Crystal, Case, Theory, Remark, Result
H-covered Si(111) with one adatom bound to each topmost Si, "etch step (*Si)GeH3 + H2O(g) → *SiH + GeH3(OH)(g) (H2O breaking the last Ge-Si back bond), in-plane cell area of 1.15 nm²", transition-state theory on rev-vdW-DF2//r2SCAN+rVV10, r2SCAN+rVV10 missed its lab check on barriers, log10 of the reaction rate per free site in s⁻¹ from the gas phase at 1 Torr and 25 °C -25.0; log10 of the reaction rate per free site in s⁻¹ from the gas phase at 1 Torr and 250 °C -13.4; log10 of the reaction rate per free site in s⁻¹ from the gas phase at 1 Torr and 600 °C -7.1; common logarithm of the rate coefficient in s⁻¹ for crossing the barrier from the adsorbed state at 25 °C -18.9
F-terminated α-cristobalite SiO2(101) (4.9 F nm⁻²), "etch step (*O)3SiF + COF2(g) → (*O)2SiF2 + *OCOF (COF2 breaking the Si-O back bond), in-plane cell area of 1.63 nm²", transition-state theory on RPBE//r2SCAN+rVV10, r2SCAN+rVV10 missed its lab check on barriers, log10 of the reaction rate per free site in s⁻¹ from the gas phase at 1 Torr and 25 °C -39.5; log10 of the reaction rate per free site in s⁻¹ from the gas phase at 1 Torr and 250 °C -22.2; log10 of the reaction rate per free site in s⁻¹ from the gas phase at 1 Torr and 600 °C -12.8
Si0.5Ge0.5(001)-2×1 with co-adsorbed H on surrounding sites, "reaction SiHCl3(g) → SiHCl2* + Cl* (dissociative adsorption) at the two atoms of one dimer (bare Si and bare Si), surface supercell of 2.46 nm²", transition-state theory on RPBE//r2SCAN+rVV10, r2SCAN+rVV10 missed its lab check on barriers; one random arrangement of the alloy, log10 of the reaction rate per free site in s⁻¹ from the gas at 1 Torr and 400 °C -2.9; log10 of the reaction rate per free site in s⁻¹ from the gas at 1 Torr and 600 °C -1.9; log10 of the reaction rate per free site in s⁻¹ from the gas at 1 Torr and 800 °C -1.2; log10 of the reaction rate per free site in s⁻¹ from the gas at 1 Torr and 1000 °C -0.7